First-principles data

tetragonal Hf$_3$Mg$_5$ (I4/mmm)
functional: r²SCAN
average volume per atom: 22 Å³/atom

triclinic C$_{18}$H$_{12}$N$_2$S$_2$ (P$\bar{1}$)
functional: r²SCAN+D3(BJ)
average volume per atom: 10 Å³/atom

KMgCuSe2 (P2/c)
functional: GGA-PBEsol
average volume per atom: 26 Å³/atom

tetragonal AlCu$_2$W (P4/mmm)
functional: AM05
average volume per atom: 13 Å³/atom

tetragonal CuCo$_2$ (I4/mcm)
functional: EAM (force field)
average volume per atom: 12 Å³/atom

FeCo3Al2 (P4/mmm), +0.5% uniaxial strain along [001]
functional: WC
average volume per atom: 11 Å³/atom

IrB2 (Pmmn), at 5 GPa
functional: r²SCAN
average volume per atom: 9 Å³/atom

cubic NiSeTe (P2$_1$3), at 2.5 GPa
functional: GGA-PBEsol
average volume per atom: 18 Å³/atom

rhombohedral BiTi$_2$As (R$\bar{3}$m)
functional: GGA-PBEsol
average volume per atom: 20 Å³/atom

tetragonal MoZr$_4$N$_4$ (I4/m)
functional: MS-PBEl
average volume per atom: 13 Å³/atom

monoclinic SnThSe$_3$ (P2$_1$/m)
functional: r²SCAN
average volume per atom: 29 Å³/atom

rhombohedral Zn$_2$Hg$_2$CdS$_5$ (R3m), at 4 GPa
functional: r²SCAN
average volume per atom: 22 Å³/atom